Calculated properties

[DFT (PBEsol)] InAl2GaAs2Bi2 in Cm: atomic volume = 28 Å^3/atom
[DFT (r2SCAN)] HfPdNiAl in P-6m2: atomic volume = 16 Å^3/atom
[rev-vdW-DF2] HfPt2Se4Te2 in Cm: atomic volume = 24 Å^3/atom
[SevenNet-0 (machine-learned potential)] LaPt₂Ga in P6₃/mmc, hexagonal: atomic volume = 21 Å^3/atom